First-principles data

alpha-quartz SiO₂, F–F complex (Fᵢ–Fᵢ), charge -1, spin 1/2, about C1 symmetry, nucleus: F with 1 Si at 1.70 Å, part of the defect, 2.46 Å from the atom with the most spin
functional: HSE06 hybrid DFT
remark: this charge is never the stable one; HSE06, which gave the structure, may spread the hole too far; in a test radical the isotropic part was over 25% off the all-electron value
a_iso(¹⁹F): -21.3 MHz
¹⁹F dipolar hyperfine coupling T (A∥ = A_iso + 2T): 6.02 MHz